Calculated properties

DFT-PBEsol predicts that CdAg6Al (P4/mmm) has a density of states within about 0.2 eV of the Fermi energy of 0.278 states/eV per atom, a G_Hill of 31.10 GPa, a Hill Young's modulus E_H of 85.49 GPa, an elastic stiffness c11 of 160.2 GPa, an elastic stiffness c12 of 74.93 GPa and an elastic stiffness c13 of 104.4 GPa.

DFT-r2SCAN gives Heusler MnCo2Si (Fm-3m) (+4.5% biaxial strain in the (110) plane, other dimensions held) a density of states within about 0.2 eV of the Fermi energy of 0.335 states/eV per atom, a mean Fermi velocity ⟨v_F⟩ of 5.049 10⁵ m/s, a spin polarisation in the vicinity of the Fermi level of 80.94 %, a maximum local spin moment of 3.291 Bohr magnetons, an elastic strain energy of 67.38 meV/atom and an average in-plane stress (tensile positive) of 19.41 GPa. When unstrained MnCo2Si (L21, Fm-3m) is measured, the ordered moment is 3.6 μB (for Mn).

r²SCAN+D3(BJ)-ATM predicts that Ba2CaTaSe6 (C2/m) has a density of states within about 0.2 eV of the Fermi energy of 0.427 states/eV per atom.

TM gives orthorhombic TiRu2RhAl2 (Cmmm, orthorhombic) (+2.4% strain applied along the [010] axis) a density of states within about 0.2 eV of the Fermi energy of 0.388 states/eV per atom.

DFT (LDA) gives tetragonal Mn3FeAl4 (P4/mmm, tetragonal) ((110) plane strained biaxially by -1.5%) a density of states within about 0.2 eV of the Fermi energy of 0.868 states/eV per atom, a spin polarisation in the vicinity of the Fermi level of -59.75 % and a maximum local spin moment of 1.879 Bohr magnetons.

DFT-r2SCAN predicts that NiCu2Zn (Fm-3m) has a density of states within about 0.2 eV of the Fermi energy of 0.416 states/eV per atom, a mean Fermi velocity ⟨v_F⟩ of 7.656 10⁵ m/s, an intraband plasma frequency ω_p (isotropic average) of 7.632 eV and a ρ_0λ averaged over transport directions of 6.689 10⁻¹⁶ Ω m².

DFT-HSE06 gives rhombohedral CaCu4P2 (R-3m, rhombohedral) a density of states within about 0.2 eV of the Fermi energy of 0.098 states/eV per atom.

HSEsol gives tetragonal AgLa2Y (P4/mmm, tetragonal) a density of states within about 0.2 eV of the Fermi energy of 0.975 states/eV per atom.

rev-vdW-DF2 predicts that tetragonal Mg5Ti3 (I4/mmm, tetragonal) has a density of states within about 0.2 eV of the Fermi energy of 1.323 states/eV per atom.

DFT-PBEsol gives CuSbTe (Pmn21) (on the lattice of NiSbTe) a density of states within about 0.2 eV of the Fermi energy of 0.389 states/eV per atom, an intraband plasma frequency ω_p (isotropic average) of 4.697 eV and a ρ_0λ averaged over transport directions of 16.03 10⁻¹⁶ Ω m².

WC predicts that rhombohedral NiAl4 (R-3m, rhombohedral) has a density of states within about 0.2 eV of the Fermi energy of 0.373 states/eV per atom.

MS-B86bl predicts that PdPtAgGa (I4/mmm) has a density of states within about 0.2 eV of the Fermi energy of 0.264 states/eV per atom.

TPSS gives tetragonal YZrInGa (P4mm, tetragonal) a density of states within about 0.2 eV of the Fermi energy of 0.891 states/eV per atom.

r²SCAN+rVV10 gives Pd2Cu2InSn (I4mm) a density of states within about 0.2 eV of the Fermi energy of 0.380 states/eV per atom.

r²SCAN-L predicts that trigonal CaScCu2Si2 (P-3m1, trigonal) (lattice parameters set to CaScCu2Ge2 values) has a density of states within about 0.2 eV of the Fermi energy of 0.404 states/eV per atom.

DFT-HSE06 predicts that Mo2IrRh (P4/mmm) (+2.4% biaxial strain in the (001) plane) has a density of states within about 0.2 eV of the Fermi energy of 0.401 states/eV per atom, a mean Fermi velocity ⟨v_F⟩ of 8.448 10⁵ m/s, an elastic strain energy of 30.39 meV/atom and an average in-plane stress (tensile positive) of 13.57 GPa.

DFT-PBEsol gives cubic Hf3TaO (Pm-3m, cubic) (+1.5% strain applied along the [110] axis) a density of states within about 0.2 eV of the Fermi energy of 0.539 states/eV per atom, an elastic strain energy of 2.560 meV/atom and a tension-positive uniaxial stress of 3.180 GPa.

AM05 gives MgFeO2 (I41/amd) a density of states within about 0.2 eV of the Fermi energy of 0.408 states/eV per atom, a spin polarisation in the vicinity of the Fermi level of -82.73 % and a maximum local spin moment of 3.540 Bohr magnetons.

BEEF-vdW predicts that TaHfMo2P4 (Amm2) has a density of states within about 0.2 eV of the Fermi energy of 0.318 states/eV per atom.

TM gives tetragonal AuCu2SiS4 (I-42m, tetragonal) a density of states within about 0.2 eV of the Fermi energy of 0.680 states/eV per atom.

DFT-HSE06 gives rhombohedral BaInPdCd (R3m, rhombohedral) a density of states within about 0.2 eV of the Fermi energy of 0.541 states/eV per atom, a mean Fermi velocity ⟨v_F⟩ of 5.367 10⁵ m/s, a G_Hill of 18.23 GPa, a Hill Young's modulus E_H of 47.54 GPa, an elastic stiffness c11 of 84.71 GPa and an elastic stiffness c12 of 45.65 GPa.

DFT (LDA) gives cubic VCr (Pm-3m, cubic) (lattice parameters set to VMo values) a density of states within about 0.2 eV of the Fermi energy of 1.173 states/eV per atom, a mean Fermi velocity ⟨v_F⟩ of 3.974 10⁵ m/s and a maximum local spin moment of 0.000 Bohr magnetons.

r²SCAN+SOC predicts that Ta3Ge5As (C2) has a density of states within about 0.2 eV of the Fermi energy of 0.304 states/eV per atom.

DFT-PBEsol predicts that cubic Zr6In2N (Fm-3m, cubic) (lattice parameters set to Ti6In2N values) has a density of states within about 0.2 eV of the Fermi energy of 0.832 states/eV per atom.